Within r²SCAN, a carbon substitutional on lanthanum in hexagonal lanthana (P-3m1, No. 164) (spin magnetic moments of 0 and 1 μB in charge states +1 and 0, respectively) (remark: one charge is never the lowest (negative U); the host also self-traps holes; such energies were too low in their lab check) is found to have a vertical photoluminescence energy for hole capture at charge 0 of 2.95 eV.

Within HSE, a beryllium substitutional on aluminum in α-aluminum oxide (spin magnetic moments of 3 and 2 μB in charge states +2 and +1, respectively) (remark: the spin is unsure; such energies were too low in their lab check) is found to have a classical (Franck-Condon) emission energy for radiative electron capture at charge +2 of 6.67 eV and a vertical optical ionization energy, hole to the valence band, initial charge state +2 of 1.44 eV.

Within HSE, a technetium substitutional on zirconium in m-zirconium dioxide (spin magnetic moments of 1 and 2 μB in charge states -2 and -3, respectively) (remark: the spin is unsure; a lower electronic state was found; one charge is never the lowest (negative U); the host also self-traps holes; such energies were too low in their lab check) is found to have a vertical photoluminescence energy for hole capture at charge -3 of 3.21 eV.

Within HISS, the vacancy–sulfur complex (V_O–S_O) in monoclinic hafnia (P2_1/c, No. 14) (first O site 3-coordinate by Hf, mean 2.08 Å, second O site 3-coordinate by Hf, mean 2.08 Å, spin-only moments 1 μB (charge +3) and 0 μB (charge +2), charge +2 in a higher-lying local minimum) (remark: it has rearranged away from the named sites; one charge is never the lowest (negative U); the host also self-traps holes; such values missed their lab check) is found to have a vertical photoluminescence energy for hole capture at charge +2 of 0.46 eV and a vertical optical ionization energy, hole to the valence band, initial charge state +3 of 2.98 eV.

The nitrogen–gold complex (N_Si–Au_Si) in Si (silicon) (spin magnetic moments of 2 and 1 μB in charge states 0 and -1, respectively) was studied in HSE (remark: the spin is unsure; such energies were too low in their lab check), where its classical (Franck-Condon) emission energy for radiative electron capture at charge 0 equals 0.26 eV, its vertical absorption energy for exciting an electron from the defect at charge -1 to the conduction band equals 0.57 eV, its vertical photoluminescence energy for hole capture at charge -1 equals 0.57 eV and its vertical optical ionization energy, hole to the valence band, initial charge state 0 equals 0.88 eV.

Within HSE, the vacancy–oxygen complex (V_N–O_N) in beta-silicon nitride (N sites: CN = 3 to Si, d_avg = 1.73 Å, and CN = 3 to Si, d_avg = 1.74 Å, M = 1 μB (q = -1), 0 μB (q = -2)) (remark: such energies were too low in their lab check) is found to have a classical (Franck-Condon) emission energy for radiative electron capture at charge -1 of 0.70 eV, a vertical absorption energy for exciting an electron from the defect at charge -2 to the conduction band of 2.59 eV, a vertical photoluminescence energy for hole capture at charge -2 of 3.18 eV and a vertical optical ionization energy, hole to the valence band, initial charge state -1 of 5.06 eV.

Within r²SCAN, Au on Ga's site in zinc-blende GaAs (F-43m) (net spin 1 μB at charge -1 and 0 μB at charge -2) (remark: such energies were too low in their lab check) is found to have a classical (Franck-Condon) emission energy for radiative electron capture at charge -1 of 0.24 eV, a vertical absorption energy for exciting an electron from the defect at charge -2 to the conduction band of 0.44 eV, a vertical photoluminescence energy for hole capture at charge -2 of 0.52 eV and a vertical optical ionization energy, hole to the valence band, initial charge state -1 of 0.72 eV.

Within HISS, Fe on Ti's site in anatase TiO2 (I41/amd) (net spin 4 μB at charge +2 and 3 μB at charge +1) (remark: the same atoms are lower as another defect; the spin is unsure; a lower electronic state was found; such values missed their lab check) is found to have a classical (Franck-Condon) emission energy for radiative electron capture at charge +2 of 1.86 eV.

C on Si's site next to a vacancy of Si in 4H-SiC (P63mc) (on the hexagonal site of Si and the quasi-cubic site of Si, net spin 3 μB at charge -1 and 2 μB at charge -2) was studied in r²SCAN (remark: the spin is unsure; such energies were too low in their lab check), where its classical (Franck-Condon) emission energy for radiative electron capture at charge -1 equals 0.33 eV, its vertical absorption energy for exciting an electron from the defect at charge -2 to the conduction band equals 0.88 eV, its vertical photoluminescence energy for hole capture at charge -2 equals 1.73 eV and its vertical optical ionization energy, hole to the valence band, initial charge state -1 equals 2.27 eV.

Within HISS, a bismuth substitutional on yttrium in cubic yttria (Ia-3, No. 206) (at the Y site with 6 O neighbors (average distance 2.28 Å), spin moment 1 μB in the -1 charge state and 0 μB in the -2 charge state, with the -2 charge state in a metastable structure) (remark: one charge is never the lowest (negative U); the host also self-traps holes; such values missed their lab check) is found to have a vertical photoluminescence energy for hole capture at charge -2 of 3.89 eV.

An osmium substitutional on gallium in β-gallium(III) oxide (Ga site in a shell of 6 O, mean radius 2.00 Å, charge states +1 and 0 with net moments of 2 μB and 1 μB respectively) was studied in HSE (remark: the host also self-traps holes; such energies were too low in their lab check), where its vertical photoluminescence energy for hole capture at charge 0 equals 2.58 eV and its vertical optical ionization energy, hole to the valence band, initial charge state +1 equals 4.19 eV.

Within HISS, Ag on In's site in bixbyite In2O3 (Ia-3) (on the In site with 6 O neighbours at a mean 2.18 Å, net spin 0 μB at charge +2 and 1 μB at charge +1) (remark: a lower electronic state was found; such values missed their lab check) is found to have a classical (Franck-Condon) emission energy for radiative electron capture at charge +2 of 1.70 eV.

The nitrogen–germanium complex (N_i–Ge_Ga) in GaN (gallium nitride) (spin magnetic moments of 1 and 0 μB in charge states +1 and 0, respectively) was studied in r²SCAN (remark: such energies were too low in their lab check), where its classical (Franck-Condon) emission energy for radiative electron capture at charge +1 equals 0.34 eV, its vertical absorption energy for exciting an electron from the defect at charge 0 to the conduction band equals 1.81 eV, its vertical photoluminescence energy for hole capture at charge 0 equals 0.55 eV and its vertical optical ionization energy, hole to the valence band, initial charge state +1 equals 2.03 eV.

Within DD-r2SCAN, Os on Zn's site in wurtzite ZnO (P63mc) (net spin 1 μB at charge +3 and 0 μB at charge +2) (remark: such values missed their lab check) is found to have a classical (Franck-Condon) emission energy for radiative electron capture at charge +3 of 1.06 eV, a vertical absorption energy for exciting an electron from the defect at charge +2 to the conduction band of 2.84 eV, a vertical photoluminescence energy for hole capture at charge +2 of 0.51 eV and a vertical optical ionization energy, hole to the valence band, initial charge state +3 of 2.29 eV.

Within HISS, a nitrogen substitutional on oxygen in HfZrO4 (HZO) (Pc, No. 7) (O position, neighbour shell 2 Hf + 1 Zr averaging 2.11 Å, spin moment 1 μB at q = 0, 0 μB at q = -1, metastable at q = -1) (remark: one charge is never the lowest (negative U); the host also self-traps holes; such values missed their lab check) is found to have a vertical photoluminescence energy for hole capture at charge -1 of 1.62 eV and a vertical optical ionization energy, hole to the valence band, initial charge state 0 of 4.29 eV.

The vacancy–carbon complex (V_Al–C_N) in AlN (aluminum nitride) (net spin moment: 0 μB for charge -2, 1 μB for charge -3, metastable defect configuration for charge -2) was studied in r²SCAN (remark: the pair isn't bound at some charges; such energies were too low in their lab check), where its classical (Franck-Condon) emission energy for radiative electron capture at charge -2 equals 1.80 eV, its vertical absorption energy for exciting an electron from the defect at charge -3 to the conduction band equals 2.87 eV, its vertical photoluminescence energy for hole capture at charge -3 equals 2.03 eV and its vertical optical ionization energy, hole to the valence band, initial charge state -2 equals 3.11 eV.

Within DD-r2SCAN, the hydrogen–fluorine complex (H_i–F_O) in alpha-quartz silica (spin magnetic moments of 1 and 0 μB in charge states -1 and -2, respectively) (remark: it has rearranged away from the named sites; one charge is never the lowest (negative U); the pair isn't bound at some charges; such values missed their lab check) is found to have a classical (Franck-Condon) emission energy for radiative electron capture at charge -1 of 0.13 eV, a vertical absorption energy for exciting an electron from the defect at charge -2 to the conduction band of 4.31 eV, a vertical photoluminescence energy for hole capture at charge -2 of 6.27 eV and a vertical optical ionization energy, hole to the valence band, initial charge state -1 of 10.46 eV.

C on O's site in MgO (Fm-3m) (net spin 0 μB at charge +6 and 1 μB at charge +5) was studied in DD-r2SCAN (remark: it has rearranged away from the named sites; one charge is never the lowest (negative U); an unsure charge correction; such values missed their lab check), where its classical (Franck-Condon) emission energy for radiative electron capture at charge +6 equals 5.27 eV and its vertical optical ionization energy, hole to the valence band, initial charge state +6 equals 3.35 eV.

Within HISS, a silver substitutional on zinc in zincblende zinc sulphide (F-43m, No. 216) (spin magnetic moments of 2 and 1 μB in charge states +1 and 0, respectively) (remark: such values missed their lab check) is found to have a classical (Franck-Condon) emission energy for radiative electron capture at charge +1 of 3.58 eV and a vertical optical ionization energy, hole to the valence band, initial charge state +1 of 0.34 eV.